DFT results

formula  space group  method  result
rhombohedral Al₄C₃  No. 166  DFT (r2SCAN)  mh* (Fröhlich model) 1.7 m_0; Fröhlich effective mass for electrons 0.41 m_0
rocksalt PbTe  No. 225  DFT (r2SCAN)  mh* (Fröhlich model) 0.13 m_0; Fröhlich effective mass for electrons 0.16 m_0
Zn3BeO4  Pmn21  DFT (r2SCAN)  mh* (Fröhlich model) 1.9 m_0; Fröhlich effective mass for electrons 0.30 m_0
InGe₂TaO₈  No. 119  DFT (r2SCAN)  mh* (Fröhlich model) 3.8 m_0; Fröhlich effective mass for electrons 0.36 m_0
2H-GaP  -  DFT (r2SCAN)  mh* (Fröhlich model) 0.50 m_0; Fröhlich effective mass for electrons 0.22 m_0
MgAl₂O₄ spinel  No. 227  DFT (r2SCAN)  mh* (Fröhlich model) 8.1 m_0; Fröhlich effective mass for electrons 0.40 m_0
ZnAl₂Te₂Se₂  No. 5  DFT (r2SCAN)  mh* (Fröhlich model) 0.69 m_0; Fröhlich effective mass for electrons 0.24 m_0
calcite-type AlBO₃  No. 167  DFT (r2SCAN)  mh* (Fröhlich model) 1.9 m_0; Fröhlich effective mass for electrons 1.0 m_0
CdZn₇Se₈  No. 216  DFT (r2SCAN)  mh* (Fröhlich model) 0.70 m_0; Fröhlich effective mass for electrons 0.12 m_0
cinnabar (HgS)  -  DFT (r2SCAN)  mh* (Fröhlich model) 1.4 m_0; Fröhlich effective mass for electrons 0.59 m_0
CaIn₂O₄  No. 227  DFT (r2SCAN)  mh* (Fröhlich model) 3.5 m_0; Fröhlich effective mass for electrons 0.32 m_0
Al₄SiC₄  No. 186  DFT (r2SCAN)  mh* (Fröhlich model) 3.6 m_0; Fröhlich effective mass for electrons 0.36 m_0
Sr₂GeO₄  No. 14  DFT (r2SCAN)  Fröhlich effective mass for electrons 0.41 m_0
Ruddlesden-Popper Ba₂ZrO₄  No. 139  DFT (r2SCAN)  mh* (Fröhlich model) 1.9 m_0; Fröhlich effective mass for electrons 0.75 m_0
Y₂HfS₅  No. 62  DFT (r2SCAN)  mh* (Fröhlich model) 0.62 m_0; Fröhlich effective mass for electrons 0.72 m_0
wurtzite MgSe  -  DFT (r2SCAN)  mh* (Fröhlich model) 1.2 m_0; Fröhlich effective mass for electrons 0.22 m_0